O1 Sr1 Te1 Zn1(11-20) surface [P63mc], 4.2 Å slab; PBEsol; CBM depth below vacuum: 2.23 eV
Ba1 P2 Rh1 Ru1(100) surface [I-4m2], 4.0 Å slab; PBEsol; work function φ: 4.37 eV
Ca2Sc2Sb2P [I4/mmm], neutral P-on-Sb antisite, 35-atom cell; LDA; DOS within ~0.4 eV of E_F: 0.630 states/eV per atom
Al1 C2 P1 V4 [P-6m2]; SevenNet-l3i5 (machine-learned potential); G_Hill: 64.40 GPa; Young's modulus (Voigt–Reuss–Hill average): 171.8 GPa; elastic tensor component C11: 242.1 GPa; elastic tensor component C12: 122.0 GPa; elastic tensor component C13: 144.9 GPa; elastic tensor component C33: 249.7 GPa
Au8Sn [I4/mmm]; PBEsol (remark: without LO-TO splitting); highest-frequency Γ mode without LO–TO splitting: 130 cm-1
ordered Mg0.5Cd1.5Cu3Si [P3m1]; HSE06 (remark: doubtful: it includes the strain energy of another functional's geometry); ΔH_f: -0.09 eV/atom
alpha-copper(II) orthovanadate [P-1], Mn_Cu (4-fold site), 1/6 substitution; r²SCAN; ΔE_sub: -2.67 eV
Cd4S3Se [Cm]; evGW0@r²SCAN; calculated band gap: 1.75 eV